Calculated properties

| Crystal | Case | Functional | Remark | O K-edge XANES onset shift (same atom, with defect minus without) [eV] | O K-edge XAS centroid shift vs. the same atom in the defect-free structure [eV] |
|---|---|---|---|---|---|
| amorphous indium gallium zinc oxide with an atomic ratio of In:Ga:Zn = 2:1:3 | O atom (neighbours Ga at 1.79 Å (which has 4 O), In at 2.13 Å (5 O), In at 2.17 Å (4 O); 2.68 Å from the defect) at an O vacancy (charge 0; the missing O was bonded to 1 In, 2 Ga and 1 Zn; nearest metals Ga at 1.5 Å, In at 1.9 Å, Zn at 2.0 Å, Ga at 2.4 Å and In at 3.2 Å) | r2SCAN with half a core hole | such values missed their lab check; a learned potential made the glass | -0.11 | -0.45 |